Computed values

## ZnSr2O3 (No. 62)
AM05 results
calculated energy gap: 2.66 eV